DFT results

Crystal, System, Method, Remark, Standard deviation over sites of the transition level above valence band (+3/+2) [eV], Standard deviation over sites of the transition level above valence band (+2/+1) [eV], Standard deviation over sites of the transition level above valence band (+1/0) [eV], Standard deviation over sites of the transition level above valence band (0/-1) [eV], Standard deviation over sites of the transition level above valence band (+2/0) [eV]
melt-quenched amorphous O0.6Al0.4, point defect Pt_i, HSE06 hybrid DFT, this method failed its lab check; a learned potential made the glass, 0.39, 0.35, 0.18, 0.51, 0.13